First-principles data

Formula & Space group & Case & Method & Remark & Result \\
\hline
Ga7AlAs8 & F-43m & Li on Ga's site, an ordered alloy, on the 24g site with 4 As neighbours at a mean 2.46 Å, with the pure elements as reservoirs & hybrid DFT (HSE06) & not checked against measurements & formation energy ΔE_f with the Fermi level at the center of the bandgap 0.96 eV; preferred defect charge q with the electron chemical potential at mid-gap -2 e; formation energy E_f of the defect with charge -1 for a Fermi level at the top of the valence band 2.08 eV; formation energy E_f of the defect with charge -2 for a Fermi level at the top of the valence band 2.45 eV \\
Pb2ZrTiO6 & R3m & Ni on Ti's site, with the pure elements as reservoirs & hybrid DFT (HSE06) & a hybrid suits this metal reservoir poorly; not checked against measurements & formation energy ΔE_f with the Fermi level at the center of the bandgap 5.86 eV; preferred defect charge q with the electron chemical potential at mid-gap -2 e; formation energy E_f of the defect with charge +2 for a Fermi level at the top of the valence band 8.02 eV; formation energy E_f of the defect with charge -1 for a Fermi level at the top of the valence band 9.29 eV; formation energy E_f of the defect with charge -2 for a Fermi level at the top of the valence band 9.78 eV; formation energy E_f of the defect with charge -4 for a Fermi level at the top of the valence band 17.48 eV \\
rocksalt lead(II) selenide & - & substitutional Bi on the Pb site, μ_i = μ_i(pure element) for every species & r2SCAN+rVV10 with HSE06 band edges & not checked against measurements & formation energy ΔE_f with the Fermi level at the center of the bandgap 0.59 eV; preferred defect charge q with the electron chemical potential at mid-gap 1 e \\
zircon (ZrSiO4) & - & interstitial Au, μ_i = μ_i(pure element) for every species & hybrid DFT (HSE06) & a lower state may be missing; not checked against measurements & formation energy ΔE_f with the Fermi level at the center of the bandgap 6.52 eV; preferred defect charge q with the electron chemical potential at mid-gap 1 e; formation energy E_f of the defect with charge +3 for a Fermi level at the top of the valence band 0.39 eV; formation energy E_f of the defect with charge +2 for a Fermi level at the top of the valence band 1.64 eV; formation energy E_f of the defect with charge +1 for a Fermi level at the top of the valence band 3.29 eV \\
yttrium aluminum garnet (Y3Al5O12) & - & substitutional Cu on the Y site, μ_i = μ_i(pure element) for every species & rev-vdW-DF2 with HSE06 band edges & not checked against measurements & formation energy ΔE_f with the Fermi level at the center of the bandgap 9.20 eV; preferred defect charge q with the electron chemical potential at mid-gap -1 e \\
zinc-blende InP & F-43m & Ce on In's site, with the pure elements as reservoirs & r2SCAN+rVV10 with HSE06 band edges & not checked against measurements & formation energy ΔE_f with the Fermi level at the center of the bandgap -0.71 eV; preferred defect charge q with the electron chemical potential at mid-gap 0.00 e \\
ordered Mg0.75Cd0.25Te & P-43m & substitutional In on the Cd site, atomically ordered alloy, each species in equilibrium with its pure elemental phase & hybrid DFT (HSE06) & not checked against measurements & formation energy ΔE_f with the Fermi level at the center of the bandgap 0.42 eV; preferred defect charge q with the electron chemical potential at mid-gap 1 e; formation energy E_f of the defect with charge +1 for a Fermi level at the top of the valence band -0.95 eV; formation energy E_f of the defect with charge 0 for a Fermi level at the top of the valence band 1.25 eV; formation energy E_f of the defect with charge -1 for a Fermi level at the top of the valence band 3.52 eV \\
luzonite Ga0.75Al0.25As & P-43m & substitutional W on the Al site, atomically ordered alloy, each species in equilibrium with its pure elemental phase & hybrid DFT (HSE06) & a hybrid suits this metal reservoir poorly; not checked against measurements & formation energy ΔE_f with the Fermi level at the center of the bandgap 3.88 eV; preferred defect charge q with the electron chemical potential at mid-gap 1 e; formation energy E_f of the defect with charge +1 for a Fermi level at the top of the valence band 3.04 eV; formation energy E_f of the defect with charge 0 for a Fermi level at the top of the valence band 4.06 eV; formation energy E_f of the defect with charge -1 for a Fermi level at the top of the valence band 5.52 eV \\